Within r2SCAN, Ti4Nb2Al3C3 [C2/c] is found to have a Ti 3d projected DOS at the Fermi level (states/eV per Ti atom) of 0.66, a Nb 4d projected DOS at the Fermi level (states/eV per Nb atom) of 0.61, an Al 3p projected DOS at the Fermi level (states/eV per Al atom) of 0.13 and a C 2p projected DOS at the Fermi level (states/eV per C atom) of 0.033.
Within r2SCAN, Ag5Cl2F5 [P-1] is found to have an Ag 4d projected DOS at the Fermi level (states/eV per Ag atom) of 0.22, a Cl 3p projected DOS at the Fermi level (states/eV per Cl atom) of 0.21 and a F 2p projected DOS at the Fermi level (states/eV per F atom) of 0.086.
Heusler Pd2ZrSn was studied in r2SCAN, where its Pd 4d projected DOS at the Fermi level (states/eV per Pd atom) equals 0.23, its Zr 4d projected DOS at the Fermi level (states/eV per Zr atom) equals 0.77, its Sn 5s projected DOS at the Fermi level (states/eV per Sn atom) equals 0.021 and its Sn 5p projected DOS at the Fermi level (states/eV per Sn atom) equals 0.25.
Sc4AgGa3 [P4/mmm] was studied in r2SCAN, where its Sc 3d projected DOS at the Fermi level (states/eV per Sc atom) equals 0.94, its Ag 4d projected DOS at the Fermi level (states/eV per Ag atom) equals 0.089, its Ga 4s projected DOS at the Fermi level (states/eV per Ga atom) equals 0.014 and its Ga 4p projected DOS at the Fermi level (states/eV per Ga atom) equals 0.15.
Nb5Ru10AlB4 [P4/m] was studied in r2SCAN, where its Nb 4d projected DOS at the Fermi level (states/eV per Nb atom) equals 0.44, its Ru 4d projected DOS at the Fermi level (states/eV per Ru atom) equals 0.27, its Al 3p projected DOS at the Fermi level (states/eV per Al atom) equals 0.073 and its B 2p projected DOS at the Fermi level (states/eV per B atom) equals 0.067.
Rb5ThO5 [C2/m] was studied in r2SCAN, where its Th 6d projected DOS at the Fermi level (states/eV per Th atom) equals 0.024, its Th 5f projected DOS at the Fermi level (states/eV per Th atom) equals 0.41 and its O 2p projected DOS at the Fermi level (states/eV per O atom) equals 1.38.
PdPtZn2 [Fm-3m] was studied in r2SCAN, where its Pd 4d projected DOS at the Fermi level (states/eV per Pd atom) equals 0.30, its Pt 5d projected DOS at the Fermi level (states/eV per Pt atom) equals 0.27 and its Zn 3d projected DOS at the Fermi level (states/eV per Zn atom) equals 0.008.
Within r2SCAN+rVV10, K2InAs2 [C2/m] is found to have an In 5s projected DOS at the Fermi level (states/eV per In atom) of 0.032, an In 5p projected DOS at the Fermi level (states/eV per In atom) of 0.063, an As 4s projected DOS at the Fermi level (states/eV per As atom) of 0.014 and an As 4p projected DOS at the Fermi level (states/eV per As atom) of 0.33.